{"compound": "EuCoRuSi₂", "space_group": "I4̄m2, #119", "method": "PBEsol+SOC", "net spin moment [μB per atom]": 1.34}
{"compound": "CsUAuSe₃ (110)", "space_group": "Cmcm, #63", "system": "t_film = 8.0 Å", "method": "DFT-LDA", "net spin moment [μB per atom]": 0.33}
{"compound": "Ag₂CrO₂ (101̄0)", "space_group": "P3̄m1, #164", "system": "t_film = 7.6 Å", "method": "HSE06 hybrid DFT", "net spin moment [μB per atom]": 0.58}
{"compound": "nickel trifluoride", "system": "film, in (112̄0) orientation,, approximately 10 Å thick, with H on the outermost F sites", "method": "DFT (PBEsol)", "net spin moment [μB per atom]": 0.26}